Computed values

Calculations on Mg incorporated on the Si sublattice in beta-SiC (3C polytype, charge -1, spin 1/2, about C3v symmetry, nucleus: Si with 4 C at 1.82 to 1.90 Å, 3.78 Å from the atom with the most spin, mean of 6 alike) with DFT-HSE06 yield a local spin population from Voronoi analysis of -0.001 electrons and a PAW-sphere p spin population of the atom of -0.001 electrons.

With PBEsol on HSE06 geometries, we obtain for Ta incorporated on the Hf sublattice next to Zr incorporated on the Hf sublattice in baddeleyite-type HfO₂ (charge 0, spin 1/2, about C1 symmetry, nucleus: Ta with 7 O at 2.01 to 2.23 Å, part of the defect and with the most spin) a local spin population from Voronoi analysis of 0.541 electrons.